DFT results

We ran r2SCAN+rVV10 on triclinic NaTl4O2I [P-1] and found that its magnetic moment is 0.00 μB per atom.